Computed values

| crystal | space group | case | method | remark | total spin population on the Ba atoms [electrons] | total spin population on the Hf atoms [electrons] | total spin population on the O atoms [electrons] | total spin population on the S atoms [electrons] |
|---|---|---|---|---|---|---|---|---|
| monoclinic hafnia | No. 14 | Ba_Hf-S_O complex, q = -1, S = 1/2, 3-fold coordinated O site with a mean Hf–O distance of 2.08 Å, approximate C1 symmetry | hybrid DFT (HSE06) | this charge is never the stable one | 0.03 | 0.00 | 0.41 | 0.57 |